First-principles data

When trigonal NiCoIrSi6(11-20) (space group P3m1) (t_film = 3.9 Å) is calculated with PBEsol, the surface energy σ is 1.6 J m⁻².